First-principles data

With r²SCAN+rVV10, we obtain for SrAg2GeTe4 in I222 a Drude plasma energy ħΩ_p of 0.94 eV, a root-mean-square Fermi velocity of 4.35 ×10⁵ m/s, a ρ0 × λ of 261 ×10⁻¹⁶ Ω m², a lowest plasma frequency ωp of 0.74 eV, a Drude plasma energy (maximum over directions) of 1.10 eV and a ρ0λ along the best axis of 206 ×10⁻¹⁶ Ω m². Calculations on Y₂NiGe₆ in Cmmm with r2SCAN meta-GGA yield a Drude plasma energy ħΩ_p of 4.76 eV, a root-mean-square Fermi velocity of 7.29 ×10⁵ m/s, a ρ0 × λ of 17.5 ×10⁻¹⁶ Ω m², a lowest plasma frequency ωp of 2.22 eV, a Drude plasma energy (maximum over directions) of 5.95 eV and a ρ0λ along the best axis of 11.5 ×10⁻¹⁶ Ω m². Calculations on Ba4Bi3MgO12 in Im-3m with r2SCAN meta-GGA yield a Drude plasma energy ħΩ_p of 2.35 eV, a root-mean-square Fermi velocity of 6.46 ×10⁵ m/s and a ρ0 × λ of 57.5 ×10⁻¹⁶ Ω m². With r²SCAN+rVV10, we obtain for SrGaAs in Pnma a Drude plasma energy ħΩ_p of 0.89 eV, a root-mean-square Fermi velocity of 4.37 ×10⁵ m/s, a ρ0 × λ of 296 ×10⁻¹⁶ Ω m², a lowest plasma frequency ωp of 0.56 eV, a Drude plasma energy (maximum over directions) of 1.25 eV and a ρ0λ along the best axis of 161 ×10⁻¹⁶ Ω m². With r2SCAN meta-GGA, we obtain for LiEuAs in Pnma a Drude plasma energy ħΩ_p of 0.72 eV, a root-mean-square Fermi velocity of 1.93 ×10⁵ m/s, a ρ0 × λ of 200 ×10⁻¹⁶ Ω m², a lowest plasma frequency ωp of 0.65 eV, a Drude plasma energy (maximum over directions) of 0.79 eV and a ρ0λ along the best axis of 174 ×10⁻¹⁶ Ω m². With r2SCAN meta-GGA, we obtain for Sc₃AgZn₈ in R3m a Drude plasma energy ħΩ_p of 3.17 eV, a root-mean-square Fermi velocity of 3.65 ×10⁵ m/s, a ρ0 × λ of 19.0 ×10⁻¹⁶ Ω m², a lowest plasma frequency ωp of 2.75 eV, a Drude plasma energy (maximum over directions) of 3.37 eV and a ρ0λ along the best axis of 16.6 ×10⁻¹⁶ Ω m². With r2SCAN meta-GGA, we obtain for Y₂TiIr₃ in P6₃/mmc a Drude plasma energy ħΩ_p of 2.81 eV, a root-mean-square Fermi velocity of 3.59 ×10⁵ m/s, a ρ0 × λ of 26.5 ×10⁻¹⁶ Ω m², a lowest plasma frequency ωp of 1.86 eV, a Drude plasma energy (maximum over directions) of 4.10 eV and a ρ0λ along the best axis of 15.3 ×10⁻¹⁶ Ω m². With r2SCAN meta-GGA, we obtain for ScZrPt4Ga2 in P-6m2 a Drude plasma energy ħΩ_p of 4.45 eV, a root-mean-square Fermi velocity of 5.20 ×10⁵ m/s, a ρ0 × λ of 14.3 ×10⁻¹⁶ Ω m², a lowest plasma frequency ωp of 2.94 eV, a Drude plasma energy (maximum over directions) of 5.04 eV and a ρ0λ along the best axis of 11.2 ×10⁻¹⁶ Ω m². Calculations on Ca₃LaTl₄ in R-3m with r2SCAN meta-GGA yield a Drude plasma energy ħΩ_p of 4.77 eV, a root-mean-square Fermi velocity of 6.48 ×10⁵ m/s, a ρ0 × λ of 14.8 ×10⁻¹⁶ Ω m², a lowest plasma frequency ωp of 4.73 eV, a Drude plasma energy (maximum over directions) of 4.86 eV and a ρ0λ along the best axis of 14.5 ×10⁻¹⁶ Ω m². Calculations on Sc4Rh3Al16 in P4/mmm with r2SCAN meta-GGA yield a Drude plasma energy ħΩ_p of 2.85 eV, a root-mean-square Fermi velocity of 4.58 ×10⁵ m/s, a ρ0 × λ of 29.8 ×10⁻¹⁶ Ω m², a lowest plasma frequency ωp of 2.26 eV, a Drude plasma energy (maximum over directions) of 3.11 eV and a ρ0λ along the best axis of 26.7 ×10⁻¹⁶ Ω m². With r²SCAN+rVV10, we obtain for Y₅AlBi₂ in Pbam a Drude plasma energy ħΩ_p of 1.75 eV, a root-mean-square Fermi velocity of 2.62 ×10⁵ m/s, a ρ0 × λ of 45.5 ×10⁻¹⁶ Ω m², a lowest plasma frequency ωp of 1.20 eV, a Drude plasma energy (maximum over directions) of 2.16 eV and a ρ0λ along the best axis of 31.5 ×10⁻¹⁶ Ω m². Calculations on NbCrAl in Amm2 with r2SCAN meta-GGA yield a Drude plasma energy ħΩ_p of 1.21 eV, a root-mean-square Fermi velocity of 1.44 ×10⁵ m/s, a ρ0 × λ of 53.1 ×10⁻¹⁶ Ω m², a lowest plasma frequency ωp of 1.11 eV, a Drude plasma energy (maximum over directions) of 1.36 eV and a ρ0λ along the best axis of 43.8 ×10⁻¹⁶ Ω m². With r2SCAN meta-GGA, we obtain for FeIr₄Zn₂Ge in P4/mmm a Drude plasma energy ħΩ_p of 4.62 eV, a root-mean-square Fermi velocity of 8.15 ×10⁵ m/s, a ρ0 × λ of 19.9 ×10⁻¹⁶ Ω m², a lowest plasma frequency ωp of 4.13 eV, a Drude plasma energy (maximum over directions) of 4.85 eV and a ρ0λ along the best axis of 18.1 ×10⁻¹⁶ Ω m². Calculations on La₂MgIr₂ in Immm with r2SCAN meta-GGA yield a Drude plasma energy ħΩ_p of 3.83 eV, a root-mean-square Fermi velocity of 4.52 ×10⁵ m/s, a ρ0 × λ of 16.3 ×10⁻¹⁶ Ω m², a lowest plasma frequency ωp of 3.64 eV, a Drude plasma energy (maximum over directions) of 4.12 eV and a ρ0λ along the best axis of 13.0 ×10⁻¹⁶ Ω m². Calculations on YAu₂Ga₄ in Pnma with r2SCAN meta-GGA yield a Drude plasma energy ħΩ_p of 3.39 eV, a root-mean-square Fermi velocity of 5.90 ×10⁵ m/s, a ρ0 × λ of 26.9 ×10⁻¹⁶ Ω m², a lowest plasma frequency ωp of 2.40 eV, a Drude plasma energy (maximum over directions) of 4.65 eV and a ρ0λ along the best axis of 14.7 ×10⁻¹⁶ Ω m². With r2SCAN meta-GGA, we obtain for Sc₃Zr₂ in R-3m a Drude plasma energy ħΩ_p of 2.79 eV, a root-mean-square Fermi velocity of 2.34 ×10⁵ m/s, a ρ0 × λ of 16.2 ×10⁻¹⁶ Ω m², a lowest plasma frequency ωp of 1.46 eV, a Drude plasma energy (maximum over directions) of 3.26 eV and a ρ0λ along the best axis of 12.4 ×10⁻¹⁶ Ω m². With r2SCAN meta-GGA, we obtain for Y2ScPd in P4/mmm a Drude plasma energy ħΩ_p of 3.43 eV, a root-mean-square Fermi velocity of 3.89 ×10⁵ m/s, a ρ0 × λ of 17.4 ×10⁻¹⁶ Ω m², a lowest plasma frequency ωp of 2.78 eV, a Drude plasma energy (maximum over directions) of 3.71 eV and a ρ0λ along the best axis of 15.3 ×10⁻¹⁶ Ω m². Calculations on Sc₂Rh₄GaAl in P4/mmm with r2SCAN meta-GGA yield a Drude plasma energy ħΩ_p of 2.84 eV, a root-mean-square Fermi velocity of 6.18 ×10⁵ m/s, a ρ0 × λ of 39.6 ×10⁻¹⁶ Ω m², a lowest plasma frequency ωp of 2.80 eV, a Drude plasma energy (maximum over directions) of 2.91 eV and a ρ0λ along the best axis of 37.6 ×10⁻¹⁶ Ω m². With r2SCAN meta-GGA, we obtain for La₂Ni₄GaSn₃ in P-4m2 a Drude plasma energy ħΩ_p of 3.99 eV, a root-mean-square Fermi velocity of 4.11 ×10⁵ m/s, a ρ0 × λ of 13.7 ×10⁻¹⁶ Ω m², a lowest plasma frequency ωp of 3.07 eV, a Drude plasma energy (maximum over directions) of 4.38 eV and a ρ0λ along the best axis of 11.1 ×10⁻¹⁶ Ω m². With r2SCAN meta-GGA, we obtain for VFeRuZn in F-43m a Drude plasma energy ħΩ_p of 2.32 eV, a root-mean-square Fermi velocity of 1.73 ×10⁵ m/s and a ρ0 × λ of 18.9 ×10⁻¹⁶ Ω m². Calculations on Ca₃Pt₂Ge₃ in Cmcm with r2SCAN meta-GGA yield a Drude plasma energy ħΩ_p of 3.50 eV, a root-mean-square Fermi velocity of 4.70 ×10⁵ m/s, a ρ0 × λ of 20.7 ×10⁻¹⁶ Ω m², a lowest plasma frequency ωp of 2.45 eV, a Drude plasma energy (maximum over directions) of 4.88 eV and a ρ0λ along the best axis of 11.0 ×10⁻¹⁶ Ω m². Calculations on MgNiSi in P4/nmm with r2SCAN meta-GGA yield a Drude plasma energy ħΩ_p of 6.08 eV, a root-mean-square Fermi velocity of 6.57 ×10⁵ m/s, a ρ0 × λ of 9.02 ×10⁻¹⁶ Ω m², a lowest plasma frequency ωp of 5.56 eV, a Drude plasma energy (maximum over directions) of 6.32 eV and a ρ0λ along the best axis of 8.05 ×10⁻¹⁶ Ω m². With r2SCAN meta-GGA, we obtain for Y2Zn4GaAl3 in P-4m2 a Drude plasma energy ħΩ_p of 4.51 eV, a root-mean-square Fermi velocity of 7.63 ×10⁵ m/s, a ρ0 × λ of 19.9 ×10⁻¹⁶ Ω m², a lowest plasma frequency ωp of 3.34 eV, a Drude plasma energy (maximum over directions) of 5.00 eV and a ρ0λ along the best axis of 17.1 ×10⁻¹⁶ Ω m². Calculations on Tb₄ZrAl₁₅ in R-3m with r2SCAN meta-GGA yield a Drude plasma energy ħΩ_p of 3.81 eV, a root-mean-square Fermi velocity of 6.47 ×10⁵ m/s, a ρ0 × λ of 23.6 ×10⁻¹⁶ Ω m², a lowest plasma frequency ωp of 3.49 eV, a Drude plasma energy (maximum over directions) of 3.96 eV and a ρ0λ along the best axis of 21.5 ×10⁻¹⁶ Ω m². With r2SCAN meta-GGA, we obtain for Ba₂InGa₃ in Fmmm a Drude plasma energy ħΩ_p of 2.65 eV, a root-mean-square Fermi velocity of 3.88 ×10⁵ m/s, a ρ0 × λ of 30.1 ×10⁻¹⁶ Ω m², a lowest plasma frequency ωp of 1.58 eV, a Drude plasma energy (maximum over directions) of 3.09 eV and a ρ0λ along the best axis of 22.8 ×10⁻¹⁶ Ω m². Calculations on Ba₂Au₃Zn₆ in P-62m with r2SCAN meta-GGA yield a Drude plasma energy ħΩ_p of 4.17 eV, a root-mean-square Fermi velocity of 5.57 ×10⁵ m/s, a ρ0 × λ of 17.6 ×10⁻¹⁶ Ω m², a lowest plasma frequency ωp of 3.68 eV, a Drude plasma energy (maximum over directions) of 5.02 eV and a ρ0λ along the best axis of 12.1 ×10⁻¹⁶ Ω m². With r2SCAN meta-GGA, we obtain for Ag₂ZrIn in Fm-3m a Drude plasma energy ħΩ_p of 4.86 eV, a root-mean-square Fermi velocity of 7.00 ×10⁵ m/s and a ρ0 × λ of 14.6 ×10⁻¹⁶ Ω m². Calculations on CaPt4Tl in F-43m with r2SCAN meta-GGA yield a Drude plasma energy ħΩ_p of 3.84 eV, a root-mean-square Fermi velocity of 6.02 ×10⁵ m/s and a ρ0 × λ of 20.5 ×10⁻¹⁶ Ω m². With r2SCAN meta-GGA, we obtain for FeIr₃ in C2/m a Drude plasma energy ħΩ_p of 4.87 eV, a root-mean-square Fermi velocity of 4.32 ×10⁵ m/s, a ρ0 × λ of 10.2 ×10⁻¹⁶ Ω m², a lowest plasma frequency ωp of 3.01 eV, a Drude plasma energy (maximum over directions) of 6.70 eV and a ρ0λ along the best axis of 6.00 ×10⁻¹⁶ Ω m². Calculations on Ca₆Au₅Ga in Immm with r2SCAN meta-GGA yield a Drude plasma energy ħΩ_p of 5.35 eV, a root-mean-square Fermi velocity of 7.02 ×10⁵ m/s, a ρ0 × λ of 12.9 ×10⁻¹⁶ Ω m², a lowest plasma frequency ωp of 4.62 eV, a Drude plasma energy (maximum over directions) of 6.08 eV and a ρ0λ along the best axis of 10.1 ×10⁻¹⁶ Ω m². Calculations on GdAgGe in P-62m with r2SCAN meta-GGA yield a Drude plasma energy ħΩ_p of 1.06 eV, a root-mean-square Fermi velocity of 3.48 ×10⁵ m/s, a ρ0 × λ of 167 ×10⁻¹⁶ Ω m², a lowest plasma frequency ωp of 0.69 eV, a Drude plasma energy (maximum over directions) of 1.55 eV and a ρ0λ along the best axis of 86.1 ×10⁻¹⁶ Ω m². With r2SCAN meta-GGA, we obtain for ScMgSn4 in I4/mcm a Drude plasma energy ħΩ_p of 4.56 eV, a root-mean-square Fermi velocity of 5.93 ×10⁵ m/s, a ρ0 × λ of 15.7 ×10⁻¹⁶ Ω m², a lowest plasma frequency ωp of 3.51 eV, a Drude plasma energy (maximum over directions) of 5.00 eV and a ρ0λ along the best axis of 12.9 ×10⁻¹⁶ Ω m².